Simulation summary

r²SCAN predicts that Au1 Rh1 Zr1 in P63/mmc has an optical dielectric constant (real part, 633 nm) of 9.6 and an imaginary part of the dielectric constant at a wavelength of 633 nm of 21. r²SCAN predicts that Ga1 In1 Pd1 Zn1 in I4mm has an optical dielectric constant (real part, 633 nm) of -13 and an imaginary part of the dielectric constant at a wavelength of 633 nm of 21. r²SCAN gives Ca2Zn3Ga in Cm an optical dielectric constant (real part, 633 nm) of -6.5 and an imaginary part of the dielectric constant at a wavelength of 633 nm of 25. r²SCAN gives Ga1 La1 Pd2 Si1 in P4/nmm an optical dielectric constant (real part, 633 nm) of -4.1 and an imaginary part of the dielectric constant at a wavelength of 633 nm of 12. r²SCAN predicts that Al4 Au2 Si1 Y1 in P4/nmm has an optical dielectric constant (real part, 633 nm) of 5.4 and an imaginary part of the dielectric constant at a wavelength of 633 nm of 20. r²SCAN predicts that C3 Si1 V4 in P63/mmc has an optical dielectric constant (real part, 633 nm) of 1.6 and an imaginary part of the dielectric constant at a wavelength of 633 nm of 17. r²SCAN gives LaYZn2Ge2 in P63/mmc an optical dielectric constant (real part, 633 nm) of 3.1 and an imaginary part of the dielectric constant at a wavelength of 633 nm of 25. r²SCAN gives Co1 Si2 Tb1 in Cmcm an optical dielectric constant (real part, 633 nm) of 1.7 and an imaginary part of the dielectric constant at a wavelength of 633 nm of 11.